DFT-HSE06 run on cubic GaCo2Ge (Fm-3m, No. 225) finished: calculated bandgap energy = 0.00 eV
HSE12s run on orthorhombic PdPt5Ge2Si (Amm2, No. 38) finished: calculated bandgap energy = 0.00 eV
DFT-PBEsol run on monoclinic Cu2Ag3Co(100) (C2/m, No. 12), film 12.3 angstroms in thickness finished: calculated bandgap energy = 0.00 eV
DFT-HSE06 run on tetragonal Pt4Sr2Si3(100) (I-4m2, No. 119), film 4.1 angstroms in thickness finished: calculated bandgap energy = 0.00 eV
HSE06+D3(BJ) run on monoclinic V2WNbS5Te3 (Pm, No. 6) finished: calculated bandgap energy = 0.00 eV
v2-sregTM run on hexagonal Sc2MgN (P63/mmc, No. 194) finished: calculated bandgap energy = 0.00 eV
r2SCAN+SOC run on orthorhombic SnAg2RaSe4 (I222, No. 23) finished: calculated bandgap energy = 0.66 eV
DFT-r2SCAN run on orthorhombic SnZnAsSb (I212121, No. 24) finished: calculated bandgap energy = 0.00 eV